First-principles data

vdW-DF3-opt2 predicts that Ca4ScSbSe4 [I4/m, #87] has a density of 4.19 g/cm³ and an energy above competing phases of 74 meV/atom.
r2SCAN+rVV10 gives Tl2Ca3(CN2)4 [C2/m, #12] a formation energy of -0.73 eV/atom.